MN12-SX predicts that SrZrPd2 (space group P4/mmm, No. 123) (-1.5% biaxial strain in the (001) plane) has a density of states within about 0.2 eV of the Fermi level of 0.521 states/eV per atom and a mean Fermi velocity of 5.162 10⁵ m/s.
MS-B86bl predicts that IrAl2 (space group P-62m) has a volume of 14.5 Å³/atom.
PBEsol+SOC gives V2Co3Al (space group P4/mmm, No. 123) a density of states within about 0.2 eV of the Fermi level of 0.828 states/eV per atom, a largest spin moment on one atom of 1.276 μB and a largest orbital moment on one atom, in size of 0.039 μB.
r2SCAN gives AuGaTe2 (space group I-42d, No. 122) (remark: without LO-TO splitting) a highest zone-center phonon frequency of 199 cm-1.
r2SCAN gives rhombohedral LaFeO3 (at 5 GPa) a calculated band gap of 0.00 eV.
LDA+U gives NaAg2TiF7 (space group Cm, No. 8) (remark: doubtful: it includes the strain energy of another functional's geometry) an energy of mixing from Ag3TiF7 and Na3TiF7 in the R3m structure of 5.211 meV/atom.
LDA gives Hf3TiCN3 (space group Amm2, No. 38) (remark: doubtful: it includes the strain energy of another functional's geometry) a formation energy of -1.90 eV/atom.
rMS-RPBEl predicts that Sr2Cu (space group I4/mmm, No. 139) has a calculated band gap of 0.00 eV.
In experiments on ZnSnP2 (chalcopyrite, I-42d), the band gap is 1.45 eV (300 K, direct, undoped). M06-HF predicts that chalcopyrite ZnSnP2 (space group I-42d, No. 122) (at 3 GPa) has a calculated smallest direct gap of 5.784 eV.
PBEsol+U gives SrVF6 (space group R-3m, No. 166) (+2% biaxial strain in the (11-20) plane, other dimensions held) a largest spin moment on one atom of 0.973 μB.
MS-B86bl gives Ni2CuIn (space group P4/mmm) a density of states within about 0.2 eV of the Fermi level of 0.381 states/eV per atom and an energy relative to the I4/mmm structure of 10.48 meV/atom.
HISS predicts that Ga4BAs5 (space group I-4) has a calculated smallest direct gap of 2.443 eV and a hole mass (harmonic mean over directions) of 0.181 m_e.